Simulation summary

InGaZnO4 quenched into the amorphous state at 270 K ps⁻¹, In atom (neighbours O at 2.09, 2.12, 2.12, 2.22, 2.22 and 2.34 Å; nearest metal Ga at 3.13 Å; 4.75 Å from the defect) at an O vacancy (charge +1; the missing O was bonded to 1 In, 1 Ga and 1 Zn; nearest metals Zn at 1.7 Å, Ga at 2.1 Å, In at 2.5 Å, Ga at 3.2 Å and Ga at 3.5 Å)
functional: HSE06 on r²SCAN geometries
remark: not checked against measurements; a learned potential made the glass; this method's Ga and In couplings were 30 to 70% too small in two measured radicals; the isotropic part lacks core polarization; this form is never the stable one in HSE06
isotropic ¹¹⁵In HFCC: 61.0 MHz
principal value of A(¹¹⁵In) with the smallest magnitude: 57.5 MHz
¹¹⁵In A-tensor principal value (middle by absolute value): 57.9 MHz
¹¹⁵In A-tensor principal value (largest by absolute value): 67.5 MHz

amorphous In-Ga-Zn oxide (In:Ga:Zn = 2:1:1), In atom (neighbours O at 2.13, 2.15, 2.16, 2.17, 2.21 and 2.56 Å; nearest metal Ga at 3.03 Å; 4.56 Å from the defect) at an O vacancy (charge +1; the missing O was bonded to 1 In, 1 Ga and 1 Zn; nearest metals Ga at 1.6 Å, In at 2.3 Å, Zn at 2.6 Å, Ga at 3.4 Å and Zn at 3.5 Å)
functional: r2SCAN meta-GGA
remark: not checked against measurements; a learned potential made the glass; this method's Ga and In couplings were 30 to 70% too small in two measured radicals; the isotropic part lacks core polarization; this form is never the stable one in HSE06
isotropic ¹¹⁵In HFCC: 48.3 MHz
principal value of A(¹¹⁵In) with the smallest magnitude: 46.8 MHz
¹¹⁵In A-tensor principal value (middle by absolute value): 47.2 MHz
¹¹⁵In A-tensor principal value (largest by absolute value): 50.9 MHz

amorphous multicomponent oxide with In, Ga and Zn cations in a mole ratio of 3:2:1, In atom (neighbours O at 2.08, 2.10, 2.17, 2.17 and 2.18 Å; nearest metal In at 3.10 Å; 4.93 Å from the defect) at an O vacancy (charge +1; the missing O was bonded to 3 In and 1 Ga; nearest metals Ga at 1.8 Å, In at 2.3 Å, In at 2.6 Å, In at 2.7 Å and In at 3.7 Å)
functional: HSE06 on r²SCAN geometries
remark: not checked against measurements; a learned potential made the glass; this method's Ga and In couplings were 30 to 70% too small in two measured radicals; the isotropic part lacks core polarization; this form is never the stable one in HSE06
isotropic ¹¹⁵In HFCC: 82.8 MHz
principal value of A(¹¹⁵In) with the smallest magnitude: 81.6 MHz
¹¹⁵In A-tensor principal value (middle by absolute value): 81.7 MHz
¹¹⁵In A-tensor principal value (largest by absolute value): 85.2 MHz

amorphous multicomponent oxide with In, Ga and Zn cations in a mole ratio of 1:1:2, In atom (neighbours O at 2.05, 2.15, 2.15, 2.26, 2.31 and 2.36 Å; nearest metal Zn at 3.02 Å; 5.19 Å from the defect) at an O vacancy (charge +1; the missing O was bonded to 1 In and 2 Zn; nearest metals Zn at 1.9 Å, In at 2.0 Å, Zn at 2.4 Å, Zn at 2.8 Å and In at 3.4 Å)
functional: r2SCAN meta-GGA
remark: not checked against measurements; a learned potential made the glass; this method's Ga and In couplings were 30 to 70% too small in two measured radicals; the isotropic part lacks core polarization; this form is never the stable one in HSE06
isotropic ¹¹⁵In HFCC: 141 MHz
principal value of A(¹¹⁵In) with the smallest magnitude: 138 MHz
¹¹⁵In A-tensor principal value (middle by absolute value): 138 MHz
¹¹⁵In A-tensor principal value (largest by absolute value): 146 MHz

amorphous indium-gallium oxide (1:2 In:Ga), In atom (neighbours O at 2.11, 2.14 and 2.37 Å; nearest metal In at 3.15 Å; 2.69 Å from the defect) with the most spin in its sphere at an O vacancy holding one H (charge 0; as H on metal; the missing O was bonded to 2 In and 1 Ga; nearest metals Ga at 1.6 Å, In at 2.2 Å, In at 2.7 Å, Ga at 3.1 Å and Ga at 3.4 Å)
functional: LAK on r²SCAN geometries
remark: not checked against measurements; a learned potential made the glass; the isotropic part lacks core polarization; this form is never the stable one in HSE06
isotropic ¹¹⁵In HFCC: 9283 MHz
principal value of A(¹¹⁵In) with the smallest magnitude: 9225 MHz
¹¹⁵In A-tensor principal value (middle by absolute value): 9228 MHz
¹¹⁵In A-tensor principal value (largest by absolute value): 9394 MHz

amorphous In-Ga-Zn oxide (In:Ga:Zn = 2:1:3), In atom (neighbours O at 2.13, 2.14, 2.21 and 2.23 Å; nearest metal Zn at 3.04 Å; 2.05 Å from the defect) with the most spin in its sphere at an O vacancy (charge +1; the missing O was bonded to 2 In and 2 Zn; nearest metals Zn at 2.0 Å, In at 2.0 Å, In at 2.4 Å, Zn at 2.8 Å and In at 3.4 Å)
functional: LAK on r²SCAN geometries
remark: not checked against measurements; a learned potential made the glass; it may ionize in a larger cell; the isotropic part lacks core polarization; this form is never the stable one in HSE06
isotropic ¹¹⁵In HFCC: 4330 MHz
principal value of A(¹¹⁵In) with the smallest magnitude: 4253 MHz
¹¹⁵In A-tensor principal value (middle by absolute value): 4258 MHz
¹¹⁵In A-tensor principal value (largest by absolute value): 4478 MHz

amorphous In-Ga-Zn oxide (In:Ga:Zn = 3:1:2), In atom (neighbours O at 2.14, 2.15, 2.23, 2.27, 2.28 and 2.29 Å; nearest metal In at 3.16 Å; 4.65 Å from the defect) at interstitial H (charge 0; as H on metal; nearest metals In at 2.4 Å, Zn at 2.7 Å, Zn at 2.8 Å, Zn at 3.0 Å and In at 3.1 Å)
functional: LAK on r²SCAN geometries
remark: a learned potential made the glass; the structure isn't a minimum in HSE06; the isotropic part lacks core polarization; this form is never the stable one in HSE06
isotropic ¹¹⁵In HFCC: 19.9 MHz
principal value of A(¹¹⁵In) with the smallest magnitude: 16.1 MHz
¹¹⁵In A-tensor principal value (middle by absolute value): 16.2 MHz
¹¹⁵In A-tensor principal value (largest by absolute value): 27.6 MHz

amorphous indium-zinc oxide (1:3 In:Zn), In atom (neighbours O at 2.08, 2.12, 2.14, 2.19 and 2.28 Å; nearest metal Zn at 3.06 Å; 5.3 Å from the defect) at an O vacancy (charge +1; the missing O was bonded to 2 In and 2 Zn; nearest metals In at 2.0 Å, Zn at 2.4 Å, In at 2.5 Å, Zn at 2.7 Å and Zn at 2.8 Å)
functional: LAK on r²SCAN geometries
remark: not checked against measurements; a learned potential made the glass; it may ionize in a larger cell; the isotropic part lacks core polarization; this form is never the stable one in HSE06
isotropic ¹¹⁵In HFCC: 127 MHz
principal value of A(¹¹⁵In) with the smallest magnitude: 124 MHz
¹¹⁵In A-tensor principal value (middle by absolute value): 124 MHz
¹¹⁵In A-tensor principal value (largest by absolute value): 133 MHz